| Crystal | Symmetry | Case | Method | Substitution energy E_sub [eV] |
|---|---|---|---|---|
| C2 Ga1 Ge1 Mo4 | P-6m2 | Sb-on-Ge substitution, 1 in 4 | MACE-MPA-0 (machine-learned potential) | 0.86 |